PbHgSe2 (No. 187) was studied in r²SCAN+rVV10, where its formation energy equals -0.19 eV per atom.

Within LAK, AlB3N4 (No. 12) (remark: doubtful: it includes the strain energy of another functional's geometry) is found to have a formation energy of -1.02 eV per atom.

An atomically thin sheet of ScSbTe3 was studied in DFT (PBE), where its formation energy equals -0.65 eV per atom.

double perovskite Sr2VMoO6 was studied in r2SCAN meta-GGA (remark: not the ground state; doubtful), where its formation energy equals -2.84 eV per atom.

Within DFT (PBEsol), Ba2ZrPbO6 (No. 123) is found to have a formation energy of -2.59 eV per atom.

Experiment gives KAlO2 (Pbca) a formation enthalpy of -1141 kJ/mol (298 K). cubic potassium metaaluminate was studied in DFT (PBEsol), where its formation energy equals -2.47 eV per atom.

Within r2SCAN meta-GGA, Sc2In2AlN5 (No. 12) is found to have a formation energy of -1.06 eV per atom.

Within r2SCAN meta-GGA, TiNb3Co8 (No. 115) (remark: doubtful: it includes the strain energy of another functional's geometry) is found to have a formation energy of -0.04 eV per atom.

Al2B4N3P3 (No. 156) was studied in DFT-LDA (remark: doubtful: it includes the strain energy of another functional's geometry), where its formation energy equals -0.15 eV per atom.

TaSbS5 (I4mm) was studied in DFT (PBEsol), where its formation energy equals -0.16 eV per atom.

Within DFT (PBEsol), ordered Ti0.75Hf1.25C (No. 156) (remark: doubtful: it includes the strain energy of another functional's geometry) is found to have a formation energy of -0.63 eV per atom.

tantalum(IV) telluride (No. 194) was studied in DFT-LDA (remark: doubtful: it includes the strain energy of another functional's geometry), where its formation energy equals -0.35 eV per atom.